DFT results

With DFT (r2SCAN), we obtain for Fe substituting for Rh in Rb2K2RhO4 (C2/m) (1 in 4) a net spin moment of the cell of 13 μB and a largest spin moment on one atom of 2.957 μB. With DFT (r2SCAN), we obtain for the neutral point defect v_H in Fr₂PdH₆ (No. 225) (supercell of 36 atoms) a net spin moment of the cell of 1 μB. With hybrid DFT (HSE06), we obtain for the point defect F_O (4-fold site) in M-type gadolinium orthotantalate (12.5% F doping) (remark: doubtful: the run may have ended in a false, metastable or unconverged electronic or spin state) a net spin moment of the cell of 13 μB. With r²SCAN+D3(BJ)-ATM, we obtain for the point defect O_N (next to 1 Al and 3 Ga) in Ga₃AlN₄ (No. 25) (1-in-16 replacement) (remark: doubtful) a net spin moment of the cell of 0.312 μB and a largest spin moment on one atom of 0.015 μB. Calculations on the point defect F_O in MgMnC₂O₆ (No. 148) (1-in-18 replacement) with DFT (r2SCAN) yield a net spin moment of the cell of 14 μB and a largest spin moment on one atom of 4.449 μB. Calculations on the point defect Cu_Zn (6-fold site) in Zn₂VO₄ (No. 74) (1-in-8 replacement) with DFT (r2SCAN) (remark: doubtful) yield a net spin moment of the cell of 3 μB and a largest spin moment on one atom of 0.862 μB. Calculations on the point defect Br_S (site 7 of 8) in MgZn₃S₄ (No. 156) (1-in-24 replacement) with hybrid DFT (HSE06) (remark: doubtful) yield a net spin moment of the cell of 0.500 μB and a largest spin moment on one atom of 0.010 μB. Calculations on a neutral Li interstitial in YGe2TaO8 (I-4) (24-atom cell) with DFT (r2SCAN) (remark: doubtful: two programs disagree under PBEsol) yield a net spin moment of the cell of 1 μB and a largest spin moment on one atom of 0.372 μB. Calculations on the point defect Bi_Sn (next to 3 S and 3 Se) in ZrSn₂S₂Se₄ (No. 156) (1-in-8 replacement) with rev-vdW-DF2 (remark: doubtful: the moment doesn't fit the electron count, so bands are partly filled on this k-mesh) yield a net spin moment of the cell of 0.544 μB and a largest spin moment on one atom of 0.046 μB. With DFT (PBEsol), we obtain for the neutral point defect Fe_Ni (site 1 of 3) in Fe₃CoNi₈ (No. 65) (supercell of 24 atoms) a net spin moment of the cell of 31.59 μB, a largest spin moment on one atom of 2.789 μB, a density of states within about 0.4 eV of the Fermi level of 0.844 states/eV per atom and a spin polarisation near the Fermi level of -52.52 %. With LAK, we obtain for the point defect Pd_Mg (site 1 of 2) in dimagnesium silicate (No. 164) (1-in-8 replacement) a net spin moment of the cell of 2 μB and a largest spin moment on one atom of 1.526 μB. With DFT (PBEsol), we obtain for the point defect Co_Cu in Cu₂Al₂S₃Se (No. 5) (1-in-8 replacement) a net spin moment of the cell of 2 μB and a largest spin moment on one atom of 1.596 μB.